Computed values

crystal	symmetry	method	remark	result
BeCN2	I-4m2	r2SCAN	signs depend on the cell's orientation	electronic contribution to the Pockels coefficient r13 0.50 pm/V; electronic contribution to the Pockels coefficient r51 0.26 pm/V
B2CS	I-42d, tetragonal	r2SCAN	signs depend on the cell's orientation	electronic contribution to the Pockels coefficient r63 0.44 pm/V; electronic contribution to the Pockels coefficient r41 0.48 pm/V
Li2B3O4F3	P212121, orthorhombic	r2SCAN	signs depend on the cell's orientation	electronic contribution to the Pockels coefficient r52 -0.10 pm/V; electronic contribution to the Pockels coefficient r63 -0.10 pm/V; electronic contribution to the Pockels coefficient r41 -0.09 pm/V
Cu3TeS3F	R3m, rhombohedral	r2SCAN	signs depend on the cell's orientation	electronic contribution to the Pockels coefficient r22 -4.12 pm/V; electronic contribution to the Pockels coefficient r33 -4.38 pm/V; electronic contribution to the Pockels coefficient r13 1.31 pm/V; electronic contribution to the Pockels coefficient r51 2.05 pm/V
Ga2SnO4	Ama2, orthorhombic	r2SCAN	signs depend on the cell's orientation	electronic contribution to the Pockels coefficient r51 0.46 pm/V; electronic contribution to the Pockels coefficient r42 0.15 pm/V; electronic contribution to the Pockels coefficient r33 1.27 pm/V; electronic contribution to the Pockels coefficient r13 0.47 pm/V; electronic contribution to the Pockels coefficient r23 0.16 pm/V
BeGeAsP	I212121, orthorhombic	r2SCAN	signs depend on the cell's orientation	electronic contribution to the Pockels coefficient r63 1.49 pm/V; electronic contribution to the Pockels coefficient r41 1.50 pm/V; electronic contribution to the Pockels coefficient r52 1.50 pm/V
AgIn5Se4S4	P-42m, tetragonal	r²SCAN and r²SCAN+rVV10	signs depend on the cell's orientation	electronic contribution to the Pockels coefficient r41 -2.92 pm/V; electronic contribution to the Pockels coefficient r63 -2.88 pm/V
CuAlP2Se6	R3, rhombohedral	r²SCAN and r²SCAN+rVV10	signs depend on the cell's orientation	electronic contribution to the Pockels coefficient r33 0.95 pm/V; electronic contribution to the Pockels coefficient r22 1.58 pm/V; electronic contribution to the Pockels coefficient r51 -0.30 pm/V; electronic contribution to the Pockels coefficient r13 -0.16 pm/V; electronic contribution to the Pockels coefficient r11 -0.05 pm/V; electronic contribution to the Pockels coefficient r41 0.00 pm/V
BeSnAsP	Cc	r2SCAN	signs depend on the cell's orientation	electronic contribution to the Pockels coefficient r23 1.25 pm/V; electronic contribution to the Pockels coefficient r13 -1.23 pm/V; electronic contribution to the Pockels coefficient r42 1.33 pm/V; electronic contribution to the Pockels coefficient r51 -1.30 pm/V; electronic contribution to the Pockels coefficient r53 -0.05 pm/V; electronic contribution to the Pockels coefficient r11 -0.44 pm/V
Mg4TeSe3	R3m	r²SCAN and r²SCAN+rVV10	signs depend on the cell's orientation	electronic contribution to the Pockels coefficient r13 0.57 pm/V; electronic contribution to the Pockels coefficient r22 -0.76 pm/V; electronic contribution to the Pockels coefficient r51 0.58 pm/V; electronic contribution to the Pockels coefficient r33 -1.09 pm/V
MgGa2Te4	I-4, tetragonal	r²SCAN and r²SCAN+rVV10	signs depend on the cell's orientation	electronic contribution to the Pockels coefficient r41 -4.61 pm/V; electronic contribution to the Pockels coefficient r63 -4.85 pm/V; electronic contribution to the Pockels coefficient r13 1.25 pm/V; electronic contribution to the Pockels coefficient r51 1.18 pm/V
BaSn3S4	Pm	r²SCAN and r²SCAN+rVV10	signs depend on the cell's orientation	electronic contribution to the Pockels coefficient r33 1.95 pm/V; electronic contribution to the Pockels coefficient r62 -1.31 pm/V; electronic contribution to the Pockels coefficient r23 -0.75 pm/V; electronic contribution to the Pockels coefficient r42 -0.89 pm/V; electronic contribution to the Pockels coefficient r11 -0.96 pm/V; electronic contribution to the Pockels coefficient r31 -0.16 pm/V
HfNiGe	F-43m, cubic	r2SCAN	signs depend on the cell's orientation	electronic contribution to the Pockels coefficient r41 1.86 pm/V
ordered Ta1.8Nb0.2O5	I-4, tetragonal	r2SCAN	signs depend on the cell's orientation	electronic contribution to the Pockels coefficient r41 0.23 pm/V; electronic contribution to the Pockels coefficient r63 0.22 pm/V; electronic contribution to the Pockels coefficient r13 0.02 pm/V; electronic contribution to the Pockels coefficient r51 0.02 pm/V
La4O4Se2S	Amm2	r2SCAN	signs depend on the cell's orientation	electronic contribution to the Pockels coefficient r13 1.49 pm/V; electronic contribution to the Pockels coefficient r51 2.84 pm/V; electronic contribution to the Pockels coefficient r33 0.29 pm/V; electronic contribution to the Pockels coefficient r42 -0.08 pm/V; electronic contribution to the Pockels coefficient r23 -0.07 pm/V
ordered Cd0.5Zn0.5Te0.75Se0.25	C2, monoclinic	r²SCAN and r²SCAN+rVV10	signs depend on the cell's orientation	electronic contribution to the Pockels coefficient r32 -3.12 pm/V; electronic contribution to the Pockels coefficient r43 -3.12 pm/V; electronic contribution to the Pockels coefficient r61 2.84 pm/V; electronic contribution to the Pockels coefficient r12 2.90 pm/V; electronic contribution to the Pockels coefficient r41 -2.21 pm/V; electronic contribution to the Pockels coefficient r52 -2.25 pm/V
Au2GeS3	Cmc21, orthorhombic	r²SCAN and r²SCAN+rVV10	signs depend on the cell's orientation	electronic contribution to the Pockels coefficient r23 1.91 pm/V; electronic contribution to the Pockels coefficient r13 1.82 pm/V; electronic contribution to the Pockels coefficient r42 1.84 pm/V; electronic contribution to the Pockels coefficient r51 1.34 pm/V; electronic contribution to the Pockels coefficient r33 0.09 pm/V
C5H11KO8S	P21, monoclinic	r²SCAN and r²SCAN+rVV10	signs depend on the cell's orientation	electronic contribution to the Pockels coefficient r32 -0.02 pm/V; electronic contribution to the Pockels coefficient r12 0.23 pm/V; electronic contribution to the Pockels coefficient r63 -0.05 pm/V; electronic contribution to the Pockels coefficient r41 -0.05 pm/V; electronic contribution to the Pockels coefficient r22 -0.10 pm/V; electronic contribution to the Pockels coefficient r61 0.24 pm/V
ordered MgTe0.75Se0.25	R3m, rhombohedral	r²SCAN and r²SCAN+rVV10	signs depend on the cell's orientation	electronic contribution to the Pockels coefficient r33 1.63 pm/V; electronic contribution to the Pockels coefficient r22 1.13 pm/V; electronic contribution to the Pockels coefficient r13 -0.83 pm/V; electronic contribution to the Pockels coefficient r51 -0.83 pm/V
GeO2	Pna21, orthorhombic	r2SCAN	signs depend on the cell's orientation	electronic contribution to the Pockels coefficient r33 -1.16 pm/V; electronic contribution to the Pockels coefficient r23 0.60 pm/V; electronic contribution to the Pockels coefficient r13 0.48 pm/V; electronic contribution to the Pockels coefficient r51 0.48 pm/V; electronic contribution to the Pockels coefficient r42 0.60 pm/V
BaTa2N4	Cc, monoclinic	r2SCAN	signs depend on the cell's orientation	electronic contribution to the Pockels coefficient r11 -1.96 pm/V; electronic contribution to the Pockels coefficient r23 -1.06 pm/V; electronic contribution to the Pockels coefficient r42 -1.09 pm/V; electronic contribution to the Pockels coefficient r31 0.94 pm/V; electronic contribution to the Pockels coefficient r53 0.97 pm/V; electronic contribution to the Pockels coefficient r33 0.77 pm/V
YWN3	Ama2	r2SCAN	signs depend on the cell's orientation	electronic contribution to the Pockels coefficient r23 -1.43 pm/V; electronic contribution to the Pockels coefficient r42 -1.43 pm/V; electronic contribution to the Pockels coefficient r33 0.00 pm/V; electronic contribution to the Pockels coefficient r51 -0.63 pm/V; electronic contribution to the Pockels coefficient r13 -0.55 pm/V
LiBeSb	P63mc, hexagonal	r2SCAN	signs depend on the cell's orientation	electronic contribution to the Pockels coefficient r33 3.59 pm/V; electronic contribution to the Pockels coefficient r51 0.68 pm/V; electronic contribution to the Pockels coefficient r13 0.73 pm/V
Sr4OI6	P63mc	r²SCAN and r²SCAN+rVV10	signs depend on the cell's orientation	electronic contribution to the Pockels coefficient r51 -0.28 pm/V; electronic contribution to the Pockels coefficient r13 -0.28 pm/V; electronic contribution to the Pockels coefficient r33 0.24 pm/V